r2SCAN meta-GGA run on La2AlN3 (C2/c) finished: rms displacement at 298 K (La, a) = 0.081 Å, rms displacement at 298 K (La, b) = 0.069 Å, rms displacement at 298 K (La, c) = 0.069 Å, rms displacement at 298 K (Al, a) = 0.064 Å, rms displacement at 298 K (Al, b) = 0.064 Å, rms displacement at 298 K (Al, c) = 0.060 Å
r²SCAN + spin-orbit coupling run on BaZr2F10 (C2/c), electrons finished: Seebeck coefficient at 300 K (doping 1e+18 per cm³) = -681 μV/K, Seebeck coefficient at 300 K (doping 1e+19 per cm³) = -483 μV/K, Seebeck coefficient at 300 K (doping 1e+20 per cm³) = -285 μV/K, Seebeck coefficient at 300 K (doping 1e+21 per cm³) = -93 μV/K
r²SCAN+rVV10 run on Cu2HgGeTe2Se2 (C2) finished: energy of formation = -0.2 eV per atom
r2SCAN meta-GGA run on CuMg(SeO3)2 (C2/m), at 300 K finished: median free path (heat carriers) = 38 nm, median speed (heat carriers) = 2.6 km/s, median lifetime (heat carriers) = 13 ps